Computed values

Q: What does HSE06 give for hexagonal ScCu₂ (P6/mmm) (remark: doubtful: it includes the strain energy of another functional's geometry)?
A: The formation energy is -0.17 eV atom⁻¹.

Task: estimate the LDA result for LaHfNi2Ge2 (P-3m1).
Answer: formation energy -0.82 eV atom⁻¹

Q: What does GGA-PBEsol give for tetragonal Ta₃NbW₂Mo₂ (I4mm)?
A: The formation energy is -0.13 eV atom⁻¹.

Q: What does rev-vdW-DF2 give for Sn2Ge2Se3Te (Pm)?
A: The formation energy is -0.30 eV atom⁻¹.

Q: What does GGA-PBEsol give for Ga2AsSb (P3m1)?
A: The formation energy is -0.17 eV atom⁻¹.

Task: estimate the GGA-PBEsol result for tetragonal Al₄NAs₂Sb (I-4).
Answer: formation energy -0.42 eV atom⁻¹

Q: What does HSE06 give for tetragonal NiPt₂ (I4/mmm)?
A: The formation energy is -0.31 eV atom⁻¹.

Task: estimate the HSE06 result for cubic LaSn₂ (Fd-3m).
Answer: formation energy -0.49 eV atom⁻¹

Q: What does GGA-PBEsol give for tetragonal CaRhAl₄Si₂ (P4/mmm)?
A: The formation energy is -0.54 eV atom⁻¹.

Task: estimate the r²SCAN result for Sr3Y2O6 (I4/mmm).
Answer: formation energy -3.22 eV atom⁻¹

Q: What does LDA give for Mg2CdHgZnSe5 (Cm)?
A: The formation energy is -0.74 eV atom⁻¹.

Task: estimate the r²SCAN result for cubic YZr₃N₄ (Pm-3m).
Answer: formation energy -1.92 eV atom⁻¹

Q: What does r²SCAN give for cubic HgInBr (F-43m)?
A: The formation energy is -0.48 eV atom⁻¹.

Task: estimate the PET-MAD-S 1.6 (machine-learned potential) result for tetragonal KNaLi₂Te₂ (P4mm).
Answer: formation energy -1.22 eV atom⁻¹

Q: What does SG4 give for Ra2SrCaBr8 (C2/m) (remark: doubtful: it includes the strain energy of another functional's geometry)?
A: The formation energy is -2.14 eV atom⁻¹.

Task: estimate the MACE-MPA-0 (machine-learned potential) result for tetragonal La₂Cr₄Si₃GeC₂ (I4mm).
Answer: formation energy -0.44 eV atom⁻¹